O2 Sc1 in C2/m, #12 | r²SCAN | W_adh with Ag(001) (DFT, r²SCAN): 0.33 J/m^2 | r²SCAN-calculated excess energy per unit area of the interface with Ag(001): 1.69 J/m^2 | wetting ratio Wad/2γ with Ag(001) (r²SCAN): 0.16
La2 O7 Si2 in P2₁/c, #14 | r²SCAN | W_adh with Ag(001) (DFT, r²SCAN): 0.41 J/m^2 | r²SCAN-calculated excess energy per unit area of the interface with Ag(001): 1.49 J/m^2 | wetting ratio Wad/2γ with Ag(001) (r²SCAN): 0.21